Relaxed structures from a DFT study of Nb on Si's site at the Lomer edge dislocation in Si (Fd-3m)

They can include metastable forms and reference structures, such as a clean host or a free molecule. Learned potentials proposed many of the starting structures, and made any amorphous part.

The defect in the dipole's cell (NbSi559, net moment 0.9 μB), relaxed in r2SCAN:
560
Lattice="19.118 -19.3038 -1.9265 19.1181 19.3038 1.9234 0 0 15.3992" pbc="T T T"
Si 19.188 -17.252 -0.002
Si 21.207 -15.869 -0.002
Si 17.379 -15.843 -0.001
Si 15.897 -11.676 0.002
Si 19.626 -11.743 -0.002
Si 23.469 -11.738 -0.002
Si 12.145 -11.521 0.024
Si 21.552 -10.351 -0.001
Si 25.45 -10.375 -0.001
Si 10.207 -10.276 0.001
Si 14.071 -10.27 0.008
Si 17.787 -10.316 0
Si 8.275 -6.467 -0.002
Si 12.119 -6.464 -0.002
Si 15.833 -6.3 -0.002
Si 19.535 -6.194 0.001
Si 23.396 -6.174 0.001
Si 27.349 -6.041 0.001
Si 31.27 -6.034 -0.002
Si 10.196 -5.233 -0.003
Si 6.49 -5.02 -0.003
Si 13.903 -5.015 -0.003
Si 17.587 -4.809 -0.001
Si 21.4 -4.809 0.001
Si 25.289 -4.75 0.002
Si 33.325 -4.729 -0.006
Si 29.308 -4.574 -0.001
Si 9.003 -1.239 -0.003
Si 11.387 -1.236 -0.003
Si 5.403 -0.763 -0.002
Si 14.986 -0.759 -0.003
Si 1.525 -0.707 -0.003
Si 18.854 -0.708 -0.003
Si 22.716 -0.678 0.001
Si 35.877 -0.652 -0.01
Si 26.64 -0.598 0.032
Si 31.917 -0.471 -0.029
Si 18.844 -18.596 1.923
Si 17.577 -14.488 1.923
Si 21.392 -14.499 1.923
Si 19.529 -13.109 1.924
Si 23.395 -13.139 1.923
Si 15.828 -12.991 1.926
Si 10.195 -8.999 1.928
Si 14.061 -8.989 1.93
Si 17.787 -8.98 1.925
Si 21.553 -8.96 1.924
Si 25.45 -8.94 1.924
Si 29.313 -8.93 1.923
Si 8.262 -7.74 1.924
Si 12.13 -7.738 1.923
Si 15.906 -7.607 1.926
Si 19.633 -7.561 1.925
Si 23.472 -7.575 1.925
Si 27.377 -7.488 1.924
Si 10.196 -3.987 1.922
Si 6.582 -3.717 1.922
Si 13.81 -3.712 1.922
Si 17.397 -3.452 1.923
Si 21.217 -3.438 1.926
Si 25.15 -3.367 1.937
Si 33.438 -3.316 1.908
Si 29.305 -3.116 1.927
Si 8.505 -2.474 1.921
Si 11.885 -2.472 1.921
Si 4.981 -2.097 1.922
Si 15.411 -2.092 1.922
Si 19.208 -2.049 1.922
Si 23.06 -2.027 1.928
Si 35.553 -2.01 1.915
Si 27.047 -1.935 1.948
Si 31.538 -1.854 1.901
Si 7.938 1.896 1.923
Si 12.452 1.898 1.921
Si 3.932 2.02 1.924
Si 16.45 2.026 1.92
Si 20.302 2.053 1.922
Si 24.089 2.084 1.928
Si 34.505 2.104 1.922
Si 31 2.459 1.924
Si 10.197 3.111 1.922
Si 6.041 3.341 1.923
Si 14.348 3.345 1.919
Si 18.293 3.438 1.92
Si 22.113 3.455 1.922
Si 25.683 3.71 1.94
Si 32.91 3.73 1.922
Si 8.258 7.48 1.924
Si 12.132 7.483 1.922
Si 16.039 7.571 1.919
Si 19.884 7.562 1.917
Si 23.623 7.617 1.922
Si 27.423 7.726 1.922
Si 10.196 8.924 1.923
Si 14.059 8.934 1.921
Si 17.958 8.957 1.918
Si 21.73 8.982 1.919
Si 25.482 8.983 1.908
Si 23.686 12.99 1.916
Si 16.102 13.145 1.921
Si 19.972 13.111 1.921
Si 18.106 14.501 1.921
Si 21.928 14.483 1.919
Si 27.601 2.471 1.955
Si 29.306 3.958 2.047
Si 19.196 -17.252 3.848
Si 21.213 -15.869 3.848
Si 17.387 -15.844 3.848
Si 15.897 -11.677 3.849
Si 19.628 -11.742 3.849
Si 23.469 -11.738 3.849
Si 12.136 -11.537 3.849
Si 21.552 -10.351 3.849
Si 25.451 -10.375 3.849
Si 10.196 -10.285 3.849
Si 14.061 -10.279 3.849
Si 17.786 -10.316 3.85
Si 8.272 -6.464 3.848
Si 12.118 -6.462 3.848
Si 15.835 -6.293 3.848
Si 31.271 -6.037 3.847
Si 10.195 -5.232 3.847
Si 6.488 -5.018 3.847
Si 13.902 -5.013 3.847
Si 17.59 -4.805 3.849
Si 33.323 -4.726 3.837
Si 29.31 -4.58 3.849
Si 9.004 -1.241 3.847
Si 11.387 -1.238 3.847
Si 5.408 -0.765 3.848
Si 14.983 -0.76 3.847
Si 1.537 -0.712 3.849
Si 18.85 -0.709 3.849
Si 35.896 -0.665 3.846
Si 7.544 0.545 3.848
Si 12.848 0.55 3.846
Si 3.6 0.667 3.849
Si 16.79 0.676 3.845
Si 20.658 0.712 3.847
Si 34.088 0.768 3.847
Si 10.196 4.572 3.847
Si 6.17 4.739 3.849
Si 14.219 4.742 3.845
Si 18.109 4.808 3.845
Si 21.921 4.814 3.845
Si 33.019 5.026 3.849
Si 8.233 6.034 3.849
Si 12.158 6.037 3.846
Si 16.11 6.171 3.845
Si 19.972 6.198 3.844
Si 23.674 6.309 3.85
Si 21.726 10.32 3.844
Si 25.471 10.281 3.835
Si 14.056 10.37 3.846
Si 17.953 10.35 3.843
Si 16.033 11.739 3.844
Si 19.878 11.742 3.844
Si 23.622 11.671 3.838
Si 12.129 11.82 3.848
Si 22.115 15.84 3.846
Si 18.279 15.875 3.844
Si 20.302 17.249 3.845
Si 19.535 -6.194 3.85
Si 23.392 -6.18 3.854
Si 27.349 -6.044 3.851
Si 21.4 -4.809 3.851
Si 25.284 -4.76 3.858
Si 22.714 -0.677 3.853
Si 26.651 -0.564 3.855
Si 31.958 -0.552 3.85
Si 24.523 0.754 3.852
Si 28.116 1.221 3.863
Si 30.501 1.231 3.854
Si 25.601 5.023 3.856
Si 29.319 5.26 3.905
Si 27.389 6.467 3.859
Si 31.245 6.483 3.855
Si 18.843 -18.595 5.773
Si 17.577 -14.487 5.774
Si 21.392 -14.499 5.774
Si 19.529 -13.109 5.774
Si 23.395 -13.139 5.774
Si 15.828 -12.991 5.773
Si 10.194 -8.999 5.769
Si 14.061 -8.988 5.767
Si 17.786 -8.979 5.774
Si 21.55 -8.963 5.776
Si 25.45 -8.941 5.775
Si 29.313 -8.931 5.774
Si 8.261 -7.739 5.773
Si 12.13 -7.737 5.773
Si 15.906 -7.606 5.771
Si 19.633 -7.561 5.775
Si 23.468 -7.581 5.776
Si 27.377 -7.489 5.775
Si 10.196 -3.987 5.773
Si 6.583 -3.719 5.774
Si 13.81 -3.713 5.773
Si 17.396 -3.453 5.775
Si 21.216 -3.44 5.776
Si 25.156 -3.356 5.778
Si 33.457 -3.343 5.772
Si 29.307 -3.121 5.775
Si 8.506 -2.474 5.772
Si 11.885 -2.472 5.772
Si 4.984 -2.098 5.774
Si 15.41 -2.092 5.773
Si 19.207 -2.049 5.774
Si 23.059 -2.028 5.776
Si 35.562 -2.019 5.772
Si 27.052 -1.911 5.776
Si 31.559 -1.904 5.773
Si 7.94 1.895 5.773
Si 12.451 1.899 5.771
Si 3.936 2.02 5.774
Si 16.448 2.027 5.77
Si 20.301 2.054 5.772
Si 24.092 2.092 5.773
Si 34.518 2.099 5.772
Si 27.615 2.466 5.776
Si 31.007 2.469 5.774
Si 10.197 3.111 5.772
Si 6.043 3.341 5.774
Si 14.347 3.346 5.769
Si 18.291 3.439 5.769
Si 22.11 3.459 5.769
Si 25.694 3.711 5.774
Si 32.923 3.723 5.773
Si 29.312 3.97 5.773
Si 8.258 7.48 5.774
Si 12.131 7.484 5.772
Si 16.034 7.573 5.77
Si 19.873 7.568 5.77
Si 23.608 7.627 5.772
Si 27.376 7.763 5.772
Si 10.196 8.924 5.774
Si 14.057 8.936 5.771
Si 17.95 8.963 5.771
Si 21.719 8.988 5.771
Si 25.45 9.015 5.772
Si 23.689 12.982 5.77
Si 16.101 13.147 5.766
Si 19.973 13.11 5.77
Si 18.106 14.502 5.769
Si 21.932 14.478 5.771
Si 29.319 5.26 7.641
Si 19.187 -17.251 7.699
Si 21.207 -15.869 7.699
Si 17.378 -15.843 7.698
Si 15.897 -11.676 7.697
Si 19.626 -11.744 7.7
Si 23.468 -11.738 7.7
Si 12.145 -11.519 7.674
Si 21.551 -10.352 7.701
Si 25.45 -10.375 7.7
Si 10.207 -10.276 7.696
Si 14.072 -10.269 7.689
Si 17.786 -10.316 7.699
Si 8.274 -6.466 7.699
Si 12.118 -6.464 7.698
Si 15.832 -6.3 7.699
Si 19.534 -6.194 7.701
Si 23.392 -6.179 7.699
Si 27.348 -6.043 7.701
Si 31.271 -6.037 7.699
Si 10.196 -5.233 7.698
Si 6.49 -5.019 7.7
Si 13.902 -5.014 7.698
Si 17.586 -4.809 7.7
Si 21.399 -4.809 7.701
Si 25.284 -4.758 7.697
Si 33.322 -4.725 7.708
Si 29.31 -4.579 7.701
Si 9.005 -1.241 7.697
Si 11.388 -1.238 7.697
Si 5.408 -0.765 7.699
Si 14.983 -0.76 7.698
Si 1.536 -0.712 7.699
Si 18.85 -0.708 7.699
Si 22.715 -0.677 7.701
Si 35.896 -0.665 7.698
Si 26.65 -0.563 7.697
Si 31.957 -0.552 7.696
Si 7.544 0.546 7.698
Si 12.848 0.55 7.696
Si 3.599 0.667 7.699
Si 16.79 0.676 7.694
Si 20.659 0.712 7.696
Si 24.523 0.755 7.693
Si 34.088 0.768 7.698
Si 28.115 1.221 7.691
Si 30.5 1.231 7.695
Si 10.196 4.572 7.698
Si 6.17 4.739 7.699
Si 14.219 4.742 7.695
Si 18.109 4.808 7.695
Si 21.92 4.815 7.694
Si 25.6 5.023 7.691
Si 33.018 5.025 7.697
Si 8.233 6.034 7.699
Si 12.158 6.037 7.697
Si 16.11 6.172 7.695
Si 19.971 6.199 7.694
Si 23.673 6.309 7.694
Si 27.388 6.467 7.685
Si 31.245 6.483 7.69
Si 21.724 10.322 7.698
Si 25.469 10.283 7.707
Si 14.056 10.371 7.698
Si 17.949 10.356 7.697
Si 16.028 11.748 7.698
Si 19.876 11.745 7.698
Si 23.621 11.673 7.704
Si 12.13 11.821 7.699
Si 22.119 15.838 7.697
Si 18.286 15.87 7.698
Si 20.307 17.246 7.697
Si 29.306 3.959 9.499
Si 18.825 -18.592 9.625
Si 17.569 -14.489 9.626
Si 21.386 -14.5 9.625
Si 19.524 -13.111 9.626
Si 23.392 -13.14 9.625
Si 15.83 -12.987 9.623
Si 10.199 -9.002 9.624
Si 14.057 -8.999 9.623
Si 17.786 -8.98 9.624
Si 21.552 -8.96 9.625
Si 25.45 -8.939 9.625
Si 29.313 -8.93 9.623
Si 8.265 -7.742 9.624
Si 12.132 -7.739 9.624
Si 15.901 -7.613 9.624
Si 19.632 -7.561 9.625
Si 23.471 -7.575 9.626
Si 27.377 -7.488 9.625
Si 10.196 -3.986 9.623
Si 6.583 -3.716 9.624
Si 13.81 -3.712 9.622
Si 17.396 -3.453 9.625
Si 21.217 -3.438 9.627
Si 25.15 -3.365 9.62
Si 33.438 -3.315 9.637
Si 29.305 -3.115 9.624
Si 8.506 -2.473 9.623
Si 11.885 -2.471 9.622
Si 4.981 -2.096 9.625
Si 15.411 -2.092 9.622
Si 19.207 -2.049 9.623
Si 23.06 -2.027 9.624
Si 35.552 -2.009 9.629
Si 27.048 -1.933 9.605
Si 31.537 -1.854 9.646
Si 7.938 1.896 9.623
Si 12.452 1.899 9.622
Si 3.931 2.021 9.624
Si 16.45 2.026 9.62
Si 20.302 2.053 9.622
Si 24.088 2.085 9.618
Si 34.505 2.104 9.623
Si 27.6 2.473 9.598
Si 30.999 2.459 9.625
Si 10.197 3.111 9.622
Si 6.04 3.341 9.624
Si 14.348 3.345 9.619
Si 18.293 3.438 9.619
Si 22.112 3.456 9.617
Si 25.682 3.711 9.608
Si 32.909 3.73 9.624
Si 8.259 7.48 9.625
Si 12.133 7.483 9.622
Si 16.039 7.572 9.621
Si 19.882 7.564 9.62
Si 23.622 7.618 9.621
Si 27.421 7.727 9.621
Si 10.196 8.924 9.624
Si 14.059 8.935 9.622
Si 17.956 8.961 9.621
Si 21.729 8.983 9.623
Si 25.481 8.984 9.634
Si 23.685 12.991 9.627
Si 16.1 13.149 9.629
Si 19.971 13.113 9.624
Si 18.104 14.504 9.626
Si 21.927 14.485 9.626
Si 29.467 5.198 11.377
Si 19.12 -17.239 11.548
Si 21.17 -15.869 11.548
Si 17.287 -15.834 11.548
Si 15.898 -11.677 11.549
Si 19.627 -11.742 11.549
Si 23.469 -11.737 11.549
Si 12.13 -11.542 11.549
Si 25.45 -10.374 11.549
Si 10.202 -10.285 11.548
Si 14.059 -10.283 11.549
Si 17.786 -10.315 11.549
Si 21.552 -10.35 11.55
Si 8.276 -6.466 11.548
Si 12.121 -6.463 11.547
Si 15.833 -6.3 11.548
Si 31.27 -6.034 11.549
Si 10.197 -5.232 11.547
Si 6.491 -5.019 11.548
Si 13.904 -5.013 11.547
Si 17.588 -4.81 11.549
Si 9.004 -1.239 11.547
Si 11.388 -1.236 11.547
Si 5.403 -0.762 11.55
Si 14.986 -0.759 11.548
Si 18.853 -0.709 11.549
Si 26.642 -0.594 11.522
Si 7.54 0.546 11.548
Si 12.85 0.55 11.546
Si 3.591 0.668 11.549
Si 16.794 0.675 11.543
Si 20.665 0.709 11.544
Si 24.537 0.739 11.529
Si 28.109 1.181 11.472
Si 10.197 4.573 11.547
Si 6.167 4.739 11.549
Si 14.225 4.742 11.545
Si 18.122 4.806 11.545
Si 21.945 4.805 11.546
Si 25.63 5.017 11.529
Si 8.233 6.033 11.549
Si 12.161 6.037 11.547
Si 16.118 6.17 11.545
Si 19.989 6.194 11.545
Si 27.463 6.421 11.542
Si 31.299 6.528 11.526
Si 21.726 10.321 11.546
Si 14.056 10.37 11.548
Si 17.954 10.351 11.547
Si 16.033 11.739 11.549
Si 19.878 11.743 11.547
Si 23.624 11.67 11.55
Si 22.113 15.845 11.55
Si 19.535 -6.195 11.55
Si 23.396 -6.174 11.552
Si 27.349 -6.041 11.551
Si 21.4 -4.808 11.55
Si 25.289 -4.75 11.552
Si 33.325 -4.729 11.551
Si 29.308 -4.574 11.551
Si 1.524 -0.705 11.552
Si 22.716 -0.678 11.553
Si 35.876 -0.651 11.554
Si 31.915 -0.469 11.576
Si 34.061 0.782 11.553
Si 30.472 1.361 11.625
Si 33.026 5.023 11.556
Si 23.691 6.309 11.55
Si 25.474 10.279 11.552
Si 12.129 11.821 11.55
Si 18.278 15.877 11.552
Si 20.3 17.252 11.55
Si 18.827 -18.593 13.472
Si 17.569 -14.489 13.471
Si 21.386 -14.5 13.471
Si 19.524 -13.11 13.472
Si 23.392 -13.141 13.472
Si 15.83 -12.986 13.475
Si 10.199 -9.002 13.472
Si 14.057 -8.999 13.474
Si 17.786 -8.98 13.474
Si 21.552 -8.959 13.475
Si 25.45 -8.939 13.474
Si 29.312 -8.93 13.473
Si 8.266 -7.742 13.472
Si 12.132 -7.739 13.471
Si 15.901 -7.613 13.473
Si 19.633 -7.561 13.475
Si 23.471 -7.575 13.475
Si 27.377 -7.487 13.474
Si 10.197 -3.986 13.472
Si 6.583 -3.717 13.472
Si 13.81 -3.712 13.472
Si 17.397 -3.454 13.474
Si 21.218 -3.439 13.476
Si 25.162 -3.351 13.477
Si 33.446 -3.324 13.472
Si 29.309 -3.109 13.475
Si 8.507 -2.473 13.472
Si 11.885 -2.471 13.472
Si 4.982 -2.098 13.473
Si 15.412 -2.093 13.472
Si 19.209 -2.051 13.472
Si 23.062 -2.029 13.476
Si 35.555 -2.015 13.471
Si 27.059 -1.904 13.475
Si 31.551 -1.867 13.473
Si 7.93 1.897 13.473
Si 12.457 1.899 13.471
Si 3.906 2.024 13.474
Si 16.469 2.027 13.469
Si 20.345 2.053 13.471
Si 24.187 2.06 13.472
Si 34.35 2.145 13.472
Si 27.575 2.203 13.484
Si 30.502 2.876 13.476
Si 10.196 3.112 13.472
Si 6.027 3.342 13.473
Si 14.358 3.345 13.469
Si 18.32 3.437 13.469
Si 22.177 3.447 13.467
Si 25.76 3.736 13.475
Si 32.689 3.75 13.474
Nb 28.437 4.475 13.469
Si 8.258 7.481 13.474
Si 12.133 7.483 13.472
Si 16.039 7.571 13.47
Si 19.883 7.562 13.469
Si 23.617 7.622 13.471
Si 27.416 7.712 13.471
Si 10.196 8.924 13.474
Si 14.059 8.935 13.472
Si 17.957 8.958 13.47
Si 21.725 8.985 13.471
Si 25.477 8.98 13.471
Si 23.686 12.99 13.471
Si 16.103 13.145 13.473
Si 19.973 13.111 13.472
Si 18.106 14.501 13.473
Si 21.929 14.483 13.472
Si 30.473 1.358 15.326
Si 7.54 0.546 15.397
Si 12.85 0.55 15.396
Si 3.591 0.667 15.398
Si 16.794 0.675 15.394
Si 20.665 0.71 15.397
Si 24.539 0.739 15.415
Si 34.062 0.781 15.392
Si 10.197 4.572 15.397
Si 6.167 4.739 15.398
Si 14.225 4.741 15.394
Si 18.122 4.806 15.393
Si 21.946 4.803 15.391
Si 25.63 5.017 15.419
Si 33.025 5.024 15.391
Si 8.233 6.033 15.398
Si 12.161 6.036 15.395
Si 16.118 6.169 15.393
Si 19.99 6.192 15.391
Si 23.691 6.308 15.392
Si 27.463 6.42 15.4
Si 31.296 6.526 15.418
Si 21.727 10.321 15.395
Si 25.474 10.279 15.39
Si 14.056 10.37 15.397
Si 17.954 10.35 15.395
Si 16.033 11.739 15.396
Si 19.878 11.742 15.396
Si 23.624 11.67 15.392
Si 12.129 11.821 15.398
Si 22.114 15.843 15.396
Si 18.281 15.873 15.397
Si 20.302 17.249 15.397
Si 28.113 1.172 15.487
Si 29.464 5.192 15.564
